formula; space group; case; method; remark; result; measured
YSr2S3; P-3m1, trigonal; -; AM05; -; atomic volume 24.3 Å^3/atom; -
Ga3BP3Sb; P3m1; -; HSE06; -; "C33 216.2 GPa; C44 38.24 GPa; Poisson's ratio (Voigt–Reuss–Hill average) 0.311; empirical Vickers hardness estimate 5.358 GPa; isotropic aggregate V_P 5.351 km s⁻¹; polycrystalline transverse sound velocity 2.804 km s⁻¹"; -
Ge6SiC; R3m, rhombohedral; +1% [0001] uniaxial strain; optB86b-vdW; -; electronic density of states near the Fermi level (within about 0.2 eV) 0.076 states/eV per atom; -
ZnCu2Cl4; I-42m, tetragonal; -; HSE06; -; calculated bandgap 3.18 eV; -
RaSnF6; R-3; at 6 GPa; r2SCAN+D3(BJ); -; calculated minimum direct energy gap 6.479 eV; -
Ru3Ir; P6_3/mmc, hexagonal; -; r2SCAN+rVV10; -; electronic density of states near the Fermi level (within about 0.2 eV) 0.830 states/eV per atom; -
spinel MgGa2O4; Fd-3m; -; HSE06; -; calculated bandgap 5.15 eV; -
α-PbO2-type GeO2; -; -; LDA; -; calculated bandgap 1.83 eV; GeO2 (rutile, P42/mnm): band gap 4.68 eV
Cu2ZnGeTe3Se; P1; -; HSE06; -; E_f -0.35 eV atom⁻¹; -
AgNO3; R-3c, rhombohedral; -; PBEsol; -; lowest optical phonon frequency at Γ (imaginary shown as negative) -1040 cm⁻¹; -
PtAg; Fddd; -; HISS; -; calculated bandgap 0.00 eV; -
B5AlAs2Sb4; P3m1, trigonal; -; PBEsol; -; atomic volume 17.7 Å^3/atom; -
ZnMnSr2O2Se2; Cm, monoclinic; -; PBEsol; doubtful; directional harmonic mean hole mass ⟨1/m_h*⟩⁻¹ 3.170 mₑ; -
PbZnP2; I-42d, tetragonal; lattice fixed to that of ZnSnP2; PBEsol0; -; calculated minimum direct energy gap 1.289 eV; -
Mg4Se7O; R3; -; PBEsol; -; conduction-band effective mass 0.56 mₑ; -
CuTiZr; P4/nmm, tetragonal; -; PBEsol; -; "C33 169.8 GPa; C44 59.89 GPa; orientationally averaged unscreened plasma frequency 3.697 eV; unscreened plasma energy in the basal plane 3.943 eV; free-carrier plasma energy in the c direction 3.147 eV; bulk resistivity × MFP, directional mean 14.07 10⁻¹⁶ Ω m²"; -